Simulation summary

According to r²SCAN+rVV10, CoAgS2 [R-3m, no. 166] has a net magnetic moment μ of 0.00 Bohr magnetons per atom.
According to DFT (r2SCAN), Ir5CeGe2 [Immm, no. 71] has a net magnetic moment μ of 0.00 Bohr magnetons per atom.
According to DFT (PBE), cubic HfEuO3 has a net magnetic moment μ of 1.40 Bohr magnetons per atom.
At the r²SCAN+U level, VNiF8 [P-1, no. 2] (remark: the magnetic order is undecided) shows a net magnetic moment μ of 0.10 Bohr magnetons per atom.
According to r²SCAN+U, MoAlFe2O6 [P1, no. 1] has a net magnetic moment μ of 0.70 Bohr magnetons per atom.
According to DFT (PBEsol), BiTlO2 [I-4, no. 82] has a net magnetic moment μ of 0.00 Bohr magnetons per atom.
At the DFT (r2SCAN) level, Mn3O5 [P-1, no. 2] shows a net magnetic moment μ of 0.12 Bohr magnetons per atom.
According to DFT (PBE), V3Ga2 [P4/mbm] has a net magnetic moment μ of 0.00 Bohr magnetons per atom.